| Crystal | Space group | System | Theory | Remark | Result |
|---|---|---|---|---|---|
| wurtzite GaN | #186 | H_i–Si_Ga, charge 0, Cs symmetry, local vibrational mode: the 7th highest of 11, in a phonon gap | r2SCAN | - | share of the mode's kinetic energy (on an N 1.94 Å from the defect's Si) 0.36; share of the mode's kinetic energy (on an N 1.82 Å from the defect's Si, the higher in share of 2 such) 0.29; share of the mode's kinetic energy (on the defect's Si) 0.11; share of the mode's kinetic energy (on an N 1.82 Å from the defect's Si, the lower in share of 2 such) 0.02 |
| zincite (ZnO) | - | F_O–Cu_Zn, charge +1, Cs symmetry, local vibrational mode: the highest of 2, in a phonon gap | r2SCAN | - | share of the mode's kinetic energy (on the defect's F) 0.84; share of the mode's kinetic energy (on a Zn 2.09 Å from the defect's F, the higher in share of 2 such) 0.05; share of the mode's kinetic energy (on a Zn 2.09 Å from the defect's F, the lower in share of 2 such) 0.05; angle of the motion from the c axis (for the defect's F) 88 degrees |
| alpha-quartz SiO2 | P3221 | C on O's site next to N on O's site, charge 0, C1 symmetry, local vibrational mode: the 2nd highest of 2, shared by the defect's C and N, in a phonon gap | r2SCAN | - | share of the mode's kinetic energy (on a Si 1.86 Å from the defect's C) 0.03; angle of the motion from the c axis (for the defect's C) 55 degrees |
| β-Si3N4 | - | C_Si–C_N, charge -3, C1 symmetry, local vibrational mode: the highest of 2 found about its light atoms, mainly a stretch of C-C | r2SCAN | further local modes may be missing | share of the mode's kinetic energy (on one of the defect's two C) 0.54; share of the mode's kinetic energy (on the other of the defect's two C) 0.44; angle of the motion from the c axis (for one of the defect's two C) 59 degrees |
| α-Al2O3 | #167 | C_i, charge 0, C1 symmetry, local vibrational mode: the highest of 2, mainly a stretch of O-C | r2SCAN | - | share of the mode's kinetic energy (on the defect's C) 0.55; share of the mode's kinetic energy (on an O 1.31 Å from the defect's C) 0.44; angle of the motion from the c axis (for the defect's C) 61 degrees |
| InGaZnO4 | #10 | W_In–N_O, Ga and Zn ordered in rows, charge +2, Cs symmetry, local vibrational mode: the only one, mainly a stretch of W-N | r2SCAN | - | share of the mode's kinetic energy (on the defect's N) 0.86; share of the mode's kinetic energy (on a W 1.80 Å from the defect's N) 0.04 |
| zircon-type HfSiO4 | - | v_O–Si_Hf, charge +2, Cs symmetry, local vibrational mode: the 3rd highest of 5, mostly of atoms other than the defect's Si, in a phonon gap | r2SCAN | - | share of the mode's kinetic energy (on a nearby Si, the higher in share of 2 such) 0.15; share of the mode's kinetic energy (on a nearby Si, the lower in share of 2 such) 0.13; share of the mode's kinetic energy (on an O 1.83 Å from the defect's Si, the higher in share of 2 such) 0.12; share of the mode's kinetic energy (on an O 1.83 Å from the defect's Si, the lower in share of 2 such) 0.10; share of the mode's kinetic energy (on a nearby O) 0.08; share of the mode's kinetic energy (on a Si 2.65 Å from the defect's Si) 0.06 |
| zinc-blende GaP | - | H_i, charge -1, C3v symmetry, local vibrational mode: the highest of 2, mainly a stretch of Ga-H | r2SCAN | - | share of the mode's kinetic energy (on the defect's H) 0.99; angle of the motion from a ⟨111⟩ direction (for the defect's H) 0 degrees |
| diamond cubic Si | #227 | C_i–N_Si, charge -1, C1 symmetry, local vibrational mode: the highest of 5 | r2SCAN | - | share of the mode's kinetic energy (on the defect's N) 0.77; share of the mode's kinetic energy (on a Si 1.75 Å from the defect's N) 0.10; share of the mode's kinetic energy (on a Si 1.77 Å from the defect's N) 0.07; share of the mode's kinetic energy (on a Si 1.78 Å from the defect's N) 0.05; angle of the motion from a ⟨111⟩ direction (for the defect's N) 6 degrees |
| m-ZrO2 | - | H_i–Cl_O, charge 0, at a 3-fold site of O, C1 symmetry, local vibrational mode: the highest of 3 | r2SCAN | - | share of the mode's kinetic energy (on the defect's H) 0.98 |
| monoclinic HfO2 | #14 | Zr_Hf–C_O, charge +3, at a 3-fold site of O, C1 symmetry, local vibrational mode: the 2nd highest of 2, mainly a stretch of O-C | r2SCAN | - | share of the mode's kinetic energy (on the defect's C) 0.64; share of the mode's kinetic energy (on an O 1.41 Å from the defect's C) 0.26; share of the mode's kinetic energy (on an O 1.39 Å from the defect's C) 0.05 |
| rutile GeO2 | P42/mnm | interstitial H, charge +1, Cs symmetry, local vibrational mode: the 2nd highest of 4, a bend or wag of H across its bond to O | r2SCAN | - | share of the mode's kinetic energy (on the defect's H) 0.96; share of the mode's kinetic energy (on an O 0.99 Å from the defect's H) 0.02; angle of the motion from the c axis (for the defect's H) 90 degrees |
| HfZrO4 | #7 | Si_Hf–C_O, polar orthorhombic phase, Hf and Zr in alternate (001) planes, charge +4, at a 4-fold site of O, C1 symmetry, local vibrational mode: the 5th highest of 5 | r2SCAN | may lie within the host's longitudinal optical band | share of the mode's kinetic energy (on an O 1.68 Å from the defect's Si) 0.32; share of the mode's kinetic energy (on an O 1.28 Å from the defect's C, the higher in share of 2 such) 0.14; share of the mode's kinetic energy (on an O 1.28 Å from the defect's C, the lower in share of 2 such) 0.12; share of the mode's kinetic energy (on an O 1.75 Å from the defect's Si) 0.12; share of the mode's kinetic energy (on the defect's C) 0.11; share of the mode's kinetic energy (on an O 1.66 Å from the defect's Si) 0.07 |
| 2H-MoS2 | #194 | H_i–O_S, 2H polytype, at the measured lattice, charge +1, C3v symmetry, local vibrational mode: the highest of 3, mainly a stretch of O-H | r2SCAN | - | share of the mode's kinetic energy (on the defect's H) 0.94; share of the mode's kinetic energy (on the defect's O) 0.06; angle of the motion from the c axis (for the defect's H) 0 degrees |
| zinc-blende SiGe | - | v_Si–B_Si, an ordered alloy, charge -1, Cs symmetry, local vibrational mode: the highest of 3, mainly a stretch of Ge-B | r2SCAN | another spin is lower in r2SCAN | share of the mode's kinetic energy (on the defect's B) 0.93; share of the mode's kinetic energy (on a Ge 2.10 Å from the defect's B) 0.04; angle of the motion from a ⟨100⟩ direction (for the defect's B) 26 degrees |
| MgO | #225 | F_O–B_Mg, charge +1, Cs symmetry, local vibrational mode: the 2nd highest of 3 | r2SCAN | - | share of the mode's kinetic energy (on the defect's B) 0.62; share of the mode's kinetic energy (on an O 1.55 Å from the defect's B, the higher in share of 2 such) 0.09; share of the mode's kinetic energy (on an O 1.55 Å from the defect's B, the lower in share of 2 such) 0.08; share of the mode's kinetic energy (on an O 1.52 Å from the defect's B) 0.04; angle of the motion from a ⟨110⟩ direction (for the defect's B) 6 degrees |
| zinc-blende ZnS | #216 | H_i–Na_Zn, charge 0, C3v symmetry, local vibrational mode: the 4th highest of 8, mostly of atoms other than the defect's H and Na | r2SCAN | may lie within the host's longitudinal optical band | share of the mode's kinetic energy (on an S 2.53 Å from the defect's Na, the highest in share of 3 such) 0.23; share of the mode's kinetic energy (on an S 2.53 Å from the defect's Na, the 2nd highest in share of 3 such) 0.23; share of the mode's kinetic energy (on an S 2.53 Å from the defect's Na, the 3rd highest in share of 3 such) 0.22; share of the mode's kinetic energy (on the defect's Na) 0.02 |
| 4H-SiC | - | N_C–C_Si, 4H polytype, charge +1, Cs symmetry, local vibrational mode: the 3rd highest of 3, mostly of atoms other than the defect's C and N, in a phonon gap | r2SCAN | - | share of the mode's kinetic energy (on a C 1.54 Å from the defect's C) 0.39; share of the mode's kinetic energy (on a C 1.53 Å from the defect's C, the higher in share of 2 such) 0.27; share of the mode's kinetic energy (on a C 1.53 Å from the defect's C, the lower in share of 2 such) 0.03 |
| bixbyite In2O3 | - | O_i–Zr_In, charge +1, C1 symmetry, local vibrational mode: the 2nd highest of 2, an asymmetric Zr-O-In stretch | r2SCAN | may lie within the host's longitudinal optical band | share of the mode's kinetic energy (on the defect's O) 0.47; share of the mode's kinetic energy (on a nearby O) 0.14; share of the mode's kinetic energy (on an O 1.47 Å from the defect's O) 0.08; share of the mode's kinetic energy (on a Zr 2.09 Å from the defect's O) 0.03; angle of the motion from a ⟨111⟩ direction (for the defect's O) 18 degrees |
| zinc-blende AlAs | - | H_i–v_As, charge -2, Cs symmetry, local vibrational mode: the highest of 4, mainly a stretch of Al-H | r2SCAN | - | share of the mode's kinetic energy (on the defect's H) 0.98; angle of the motion from a ⟨111⟩ direction (for the defect's H) 10 degrees |
| anatase TiO2 | #141 | H_i, charge +1, Cs symmetry, local vibrational mode: the highest of 2, mainly a stretch of O-H | r2SCAN | - | share of the mode's kinetic energy (on the defect's H) 0.94; share of the mode's kinetic energy (on an O 0.98 Å from the defect's H) 0.06; angle of the motion from the c axis (for the defect's H) 83 degrees |
| ZB GaAs | - | v_As–N_As, charge -1, C1 symmetry, local vibrational mode: the 3rd highest of 3 | r2SCAN | - | share of the mode's kinetic energy (on the defect's N) 0.93; angle of the motion from a ⟨111⟩ direction (for the defect's N) 1 degrees |